We ran r2SCAN with semicore states on the 24 Zn atoms in melt-quenched amorphous InGaZnO4 (quench rate 3 K/ps) (pristine, quenched model 6) (remark: such values missed their lab check; a learned potential made the glass) and found that its ⁶⁷Zn C_Q magnitude averaged over all sites is 21.9 MHz, its average absolute ⁶⁷Zn NQCC (C_Q) across the 16 sites bonded to 4 O atoms is 21.8 MHz and its average absolute ⁶⁷Zn NQCC (C_Q) across the 7 sites bonded to 5 O atoms is 17.1 MHz. When the 60 Zn atoms in Ga-Zn-O in the amorphous phase (Ga:Zn at. ratio 1:5) (pristine, quenched model 4) is calculated with r2SCAN with semicore states (remark: such values missed their lab check; a learned potential made the glass), the ⁶⁷Zn C_Q magnitude averaged over all sites is 23.6 MHz, the average absolute ⁶⁷Zn NQCC (C_Q) across the 4 sites bonded to 3 O atoms is 55.3 MHz, the average absolute ⁶⁷Zn NQCC (C_Q) across the 53 sites bonded to 4 O atoms is 21.1 MHz and the average absolute ⁶⁷Zn NQCC (C_Q) across the 3 sites bonded to 5 O atoms is 24.2 MHz.